Computed values

Formula & Case & Theory & Remark & Net Mo growth per cycle (100 °C) [atoms/nm²] \\
\hline
thermal (plasma-free) ALD of Mo on Mo(321), MoO$_2$Br$_2$ + Al(CH$_3$)$_3$ chemistry & doses: 10 Pa for 2 s then 100 Pa for 10 s, with 5 s purges & a mean-field microkinetic model on optB88-vdW//rev-vdW-DF2 (worse than guessing on published processes) & this model missed its lab check; every site acts as a step edge in the model; saturation is unsure, as dense layers rebuild the surface; no growth of Mo, with solid C favoured; that may be false, as this functional puts deposition too far uphill & 0.00 \\